HfZrO4 [P21], Sc on Hf's site, an ordered alloy
functional: r2SCAN with HSE06 band edges + a polaron self-interaction correction
remark: less sure for a partly filled d or f shell; a charge may not be stable; the host's gap may be too narrow; this method missed its lab check
transition level above valence band (+1/0): 0.87 eV
transition level below conduction band (+1/0): 4.83 eV
transition level above valence band (0/-1): 0.91 eV
transition level below conduction band (0/-1): 4.80 eV

clean GaN(10-10), neutral Sb atom on N's site, 1.32 nm² cell
functional: rev-vdW-DF2//r2SCAN+rVV10
remark: r2SCAN+rVV10 missed its lab check
segregation energy from the sixth atomic layer to the top atomic layer (negative if favourable): -5.41 eV
segregation energy from the sixth atomic layer to the fourth atomic layer (negative if favourable): -0.23 eV

supported Pt_3 cluster on θ-TaN(0001) terminated by a complete NH layer at the next N positions, lowest form found, unreacted with the surface
functional: RPBE
remark: the same calculation in r2SCAN+rVV10 missed its lab check; another search's cluster is lower in this method; rests on an intact structure that is metastable against reacting with the surface; an idealized termination
binding energy per atom against isolated adatoms (positive if bound): 1.50 eV
energy to detach one atom as an isolated adatom: 2.40 eV
energy per atom relative to the bulk metal: 2.16 eV
binding energy per atom against free atoms (positive if bound): 2.66 eV

polar orthorhombic (Pca21) ZrO2 with Nd on 6.25% of the cation sites and compensating vacancies on 1.56% of the O sites, clamped to the polar phase's (001) plane at 0% biaxial strain, in its own lowest orientation, one quasi-random Zr30Nd2O63 cell
functional: r2SCAN+rVV10
mean Bader charge of Nd: 2.20 e
mean Bader charge of Zr: 2.69 e
mean Bader charge of O: -1.35 e

TaI5(ads) → TaI4(ads) + I(ads) on Al-terminated Al3Ta(110), CH3-precovered at 7.2 nm⁻², 1.4 nm² cell
functional: harmonic transition-state theory on optB88-vdW//rev-vdW-DF2
remark: the same calculation in rev-vdW-DF2 missed its lab check on clean surfaces' barriers; the layer has a lower arrangement that the search missed; the layer rearranges into a higher form than its reference, and a lower one may exist; only an estimate, as no saddle converged; may be too fast, as any rise to the separated fragments isn't counted
log10 of the forward rate constant in s⁻¹ (200 °C): 9.8
log10 of the forward rate constant in s⁻¹ (300 °C): 10.4
log10 of the forward rate constant in s⁻¹ (400 °C): 10.7

zinc-blende AlAs [F-43m], Cr on Al's site, net spin 2 μB at charge +1 and 3 μB at charge 0
functional: DFT-r2SCAN
remark: may be a broken-symmetry spin state; such values missed their lab check
relaxation energy (charge +1, from the geometry of charge 0): 0.18 eV
Huang Rhys factor (charge +1, from the geometry of charge 0): 11
effective phonon energy (charge +1, along the +1/0 configuration coordinate): 15 meV
relaxation energy (charge 0, from the geometry of charge +1): 0.19 eV
Huang Rhys factor (charge 0, from the geometry of charge +1): 11
effective phonon energy (charge 0, along the +1/0 configuration coordinate): 16 meV

a Si dangling bond (backed by three C) with added OH near the interface of SiO2 on the polar faces of 4H-SiC (model 2), 0.8 Å into the 4H-SiC from interface 1, the Si face, (0001), of 4H-SiC against SiO2
functional: DFT-r2SCAN
remark: one site in one model; shallow levels aren't counted; a lower structure may be missing; its depth differs with its charge
stable charge across the gap of 4H-SiC: 0.00 e

reaction Ti(CH3CH(CH3)O)2* + H* → Ti(CH3CH(CH3)O)* + CH3CH(CH3)OH* on Si/Ti-terminated Ti5Si3(0001)
functional: RPBE//rev-vdW-DF2
remark: the program warned about an electronic state
activation barrier from the separately adsorbed reactants: 3.00 eV

amorphous In-Ga-Zn-O (In:Ga:Zn = 3:1:2), Ga atom (bonded to 4 O; 3.80 Å from the defect) at an O vacancy holding one H (charge -1; as H on metal; the missing O was bonded to 1 In and 2 Zn; nearest metals Zn at 1.8 Å, Zn at 2.0 Å, In at 2.1 Å, In at 3.3 Å and Ga at 3.4 Å)
functional: HSE06 on r2SCAN geometries
remark: such values missed their lab check; a learned potential made the glass; it may ionize in a larger cell; metals trap two of the electrons, and in HSE06 such forms are almost never as stable as charge +1
quadrupole coupling C_Q of ⁷¹Ga: 15.1 MHz

near-interface O vacancy in interface model 3 of SiO2 on Si(001), 5.7 Å into the amorphous SiO2 from interface 1, total charge 0, reaction: Si-Si + a free H atom → Si• + H-Si, or a bridge of H
functional: DFT-r2SCAN
remark: one path at one site in one model; not checked against measurements
reverse barrier: 1.76 eV

amorphous In-Ga-Zn oxide (In:Ga:Zn = 4:1:1), O atom (neighbours Zn at 1.95 Å (which has 5 O), In at 2.17 Å (5 O), In at 2.20 Å (5 O), In at 2.29 Å (7 O); 2.58 Å from the defect) at interstitial H (charge -1; as H on metal; nearest metals Zn at 1.7 Å, In at 1.9 Å, In at 3.1 Å, Zn at 3.2 Å and In at 3.2 Å)
functional: LAK on r2SCAN geometries
remark: such values missed their lab check; a learned potential made the glass; usually not the lowest form at this charge
quadrupole coupling C_Q of ¹⁷O: 1.68 MHz
field-gradient asymmetry η: 0.78

amorphous In-Zn oxide (In:Zn = 2:1), O atom (neighbours Zn at 1.94 Å (which has 4 O), In at 2.15 Å (6 O), In at 2.19 Å (6 O), In at 2.42 Å (6 O)), defect-free, quenched sample 1, 1 eV broadening, energy scale calibrated to ZnO's measured peak
functional: r2SCAN with half a core hole
remark: such values missed their lab check; a learned potential made the glass
onset of the O K-edge absorption (where the cross-section reaches 0.25 Mb): 531.59 eV
centroid of the O K-edge absorption (over 528 to 548 eV): 538.12 eV
peak energy of the O K-edge absorption (1st of 3 peaks): 533.4 eV
peak energy of the O K-edge absorption (2nd of 3 peaks): 537.1 eV
peak energy of the O K-edge absorption (3rd of 3 peaks): 546.0 eV

N2O adsorbed on Mo(110) precovered with 1.1 PhMe per nm², 1.75 nm² cell
functional: rev-vdW-DF2
remark: this method missed its lab check on clean surfaces; an adsorbed state may be short-lived; it may split as it lands
adsorption energy (negative if bound): -2.40 eV

O vacancy with added N near the interface of monoclinic HfO2(001) on amorphous SiO2, 0.6 Å into the amorphous SiO2 from interface 1
functional: HISS
remark: one site in one model; includes a wider rearrangement of the stack; its depth differs with its charge; not checked against measurements
binding energy (positive if bound) relative to a free N atom (charge +2 before and after): 1.30 eV

amorphous In-Ga-Zn-O (In:Ga:Zn = 2:3:1), O atom (bonded to 2 In and 1 Ga; 3.69 Å from the defect) at interstitial H (charge +1; as a hydroxyl; nearest metals Ga at 2.3 Å, Ga at 2.6 Å, In at 2.6 Å, In at 3.0 Å and Ga at 3.0 Å)
functional: DFT-r2SCAN
remark: not checked against measurements; a learned potential made the glass; without the cell's charged background, about 0.2 eV higher per unit of positive charge; with the core hole its sign may differ
initial-state O 1s binding-energy shift (relative to its element's mean in the defect-free film): 0.06 eV
initial-state O 1s binding-energy shift (relative to the same atom without the defect): 0.38 eV

O2 on Rh(100)
functional: rev-vdW-DF2
shortest bond from adsorbate O to surface Rh: 1.94 Å
O-O bond length within the adsorbate: 1.37 Å

monoclinic ZrO2 [P21/c], Ca on Zr's site next to Cl on O's site, charge -2, spin 1/2, on the O site with 3 Zr at a mean 2.09 Å, about C1 symmetry, nucleus: O with 4 Zr at 2.12 to 2.37 Å, 2.13 Å from the atom with the most spin
functional: r2SCAN on HSE06 geometries
quadrupole coupling eQVzz/h of ¹⁷O: 0.27 MHz
net spin on the atom (in its Voronoi cell): 0.065 electrons

a shorted capacitor of polar (Pca21) HfO2 (001) between Ti-ended TiN(111) electrodes, 8 cation planes thick, rock-salt TiN strained to fit the film, abrupt single-domain model, polarization counted from cubic fluorite, with 1 O removed for each outermost cation at its top interface, polarized away from the top interface
functional: spin-polarized r2SCAN+rVV10 on geometries relaxed without spin
remark: the same calculation in HSE06 missed its lab check
electron barrier (interface that the polarization points away from): 1.38 eV
electron barrier (interface that the polarization points toward): 1.31 eV
hole barrier (interface that the polarization points away from): 3.58 eV
hole barrier (interface that the polarization points toward): 3.65 eV

amorphous SiO2 surface model (OH coverage = 4.1 nm⁻²), band of the bend of OH bonded to Si (mixed with the bend of OH bonded to Ru and Si; Si-O stretch of OH bonded to Si; the higher in wavenumber of 2 such; one mode per cell) at the reacting site before the step O-H* + O-Ru(C5H5)* → (O)2Ru* + CpH (earlier: RuCp2 binds at O-H and loses Cp as CpH), 1.5 nm² cell
functional: rev-vdW-DF2
remark: not checked against measurements; one small patch, and a learned potential made the glass
infrared intensity (per cell, field normal to the surface): 0.0 km/mol

amorphous In-Ga-Zn-O (In:Ga:Zn = 3:1:1), O atom (neighbours In at 2.20 Å (which has 6 O), In at 2.25 Å (6 O), In at 2.34 Å (6 O), In at 2.44 Å (4 O); 3.35 Å from the defect) at an O vacancy holding one H (charge -1; as H on metal; the missing O was bonded to 4 In; nearest metals In at 2.2 Å, In at 2.3 Å, In at 2.5 Å, In at 2.6 Å and Ga at 3.5 Å)
functional: HSE06 ΔSCF on r2SCAN geometries
remark: not checked against measurements; a learned potential made the glass; it may ionize in a larger cell; metals trap two of the electrons, and in HSE06 such forms are almost never as stable as charge +1; without the cell's charged background, about 0.2 eV higher per unit of positive charge
core-level O 1s binding-energy shift (relative to its element's mean in the defect-free film): -1.15 eV

Fe interstitial in a-Al2O3, charge +2, Fermi level at mid-gap, mean over cells' lowest sites
functional: HSE06 on r2SCAN geometries
remark: not checked against measurements; a learned potential made the glass; the glass settled further in some cells
solution energy (against a free Fe atom): -3.70 eV

amorphous In-Ga oxide (In:Ga = 1:1), O atom (bonded to 3 Ga at 1.86 to 1.96 Å), defect-free, quenched sample 6
functional: DFT-r2SCAN
remark: such values missed their lab check; a learned potential made the glass
quadrupole coupling C_Q of ¹⁷O: 3.97 MHz
field-gradient asymmetry η: 0.71

(2×1) Si(100) with one hydrogen atom chemisorbed on each atom of the surface dimers, etch step (*Si)2(*SiH)SiH + H2O2(g) → (*Si)(*SiH)SiH(OH) + *Si(OH) (H2O2 breaking the Si-Si back bond; doped with As; As in place of a subsurface Si, two bonds from the site), 1.18 nm² cell
functional: HSE06-D3(BJ)//r2SCAN+rVV10
remark: a state is metallic, and so sensitive to the k-mesh; its electronic state is in doubt; its k-points omit Γ, so the gap may be too wide
calculated gap of the thin slab with its surface states (before the step): 0.00 eV

wurtzite AlN [P63mc], complex formed by a gallium substitutional on aluminum and a zirconium substitutional on aluminum, charge 0, spin 1/2, about Cs symmetry, nucleus: Zr with 5 N at 2.06 to 2.72 Å, part of the defect and with the most spin
functional: r2SCAN on HSE06 geometries
remark: hardly checked against measurements for such a metal; the orbital term is left out, and may be large; the isotropic part lacks core polarization; in a test radical the isotropic part was over 25% off the all-electron value
axial ⁹¹Zr hyperfine coupling b (A∥ = a + 2b): 16.0 MHz